MACE-MPA-0 (machine-learned potential) gives TmN (Fm-3m) (+1.2% shear strain between [001] and [110]) an E(ε) − E(0) of 0.825 meV atom⁻¹ and a shearing stress of 1.603 GPa.

MACE-MPA-0 (machine-learned potential) predicts that FeRu (Pm-3m, no. 221) has a polycrystalline longitudinal elastic wave velocity vl of 5.797 km s⁻¹, a transverse sound velocity vt of the polycrystalline aggregate of 3.064 km s⁻¹ and a θD from elastic constants of 433.5 K.

r²SCAN predicts that ordered Ga0.5Al1.5O3 (R3, no. 146) (shear strain of +6.75% between the [1-100] and [11-20] directions) (remark: doubtful: it includes the strain energy of another functional's geometry) has an E(ε) − E(0) of 17.69 meV atom⁻¹.

AM05 predicts that SnSi2O6 (C222) (remark: doubtful: it includes the strain energy of another functional's geometry) has a formation energy per atom of -2.08 eV per atom.

PBE gives CdSnS2 (I4/mcm, no. 140) (remark: doubtful: it relaxed to a cell whose proportions differ from the given one's by over 8%) a formation energy per atom of -0.10 eV per atom.

PBEsol+D3(BJ)+U gives ordered Cd0.5Zn0.5S0.5Se0.5 (P3m1, no. 156) (-2.25% biaxial strain parallel to (0001), zero out-of-plane strain) an E(ε) − E(0) of 11.12 meV atom⁻¹ and an average in-plane stress (tensile positive) of -3.418 GPa.

PBE predicts that MoTiAgAl6 (P2, no. 3) (under 7.5 GPa) has an average DOS within approximately ±0.2 eV of the Fermi level of 0.671 states/eV per atom.

HSE06@PBE gives Ga2AlAs3 (P3m1, no. 156) (under biaxial strain of -1.2% in the (0001) plane) a calculated E_gap of 1.55 eV.

LDA gives InGe2SbSe5 (P3m1) a calculated E_gap of 0.47 eV.

LDA predicts that SnMo3S8 (Imm2, no. 44) has a mean atomic volume of 18.1 Å^3/atom.

PET-OMAD-S (machine-learned potential) predicts that Y2In2AlN5 (R-3m, no. 166) has a mean atomic volume of 12.4 Å^3/atom.

PBEsol predicts that ordered Sn0.5Si0.5O2 (P2, no. 3) (under biaxial strain of +1.6% in the (010) plane) has a mean atomic volume of 14.2 Å^3/atom.

PET-OMat-S+D3(BJ) (machine-learned potential) gives YIn2GaO6 (R3, no. 146) ([1-100] axis strained uniaxially by +1%) an E(ε) − E(0) of 0.595 meV atom⁻¹ and a σ (uniaxial, tension positive) of 1.599 GPa.

PBE+D3(BJ) gives Cs2NaAuCl6 (I4/mmm, no. 139) (under biaxial strain of +2.4% in the (110) plane) an E(ε) − E(0) of 3.583 meV atom⁻¹ and an average in-plane stress (tensile positive) of 0.724 GPa.

PBE+D3(BJ) predicts that ordered WReSe3.5Te0.5 (Pm, no. 6) ([100] axis strained uniaxially by +3%) has an average DOS within approximately ±0.4 eV of the Fermi level of 0.165 states/eV per atom, an E(ε) − E(0) of 8.276 meV atom⁻¹ and a σ (uniaxial, tension positive) of 4.394 GPa.

MACE-MPA-0 (machine-learned potential) predicts that HfTa2C2Si (P3m1, no. 156) has a mean atomic volume of 13.4 Å^3/atom.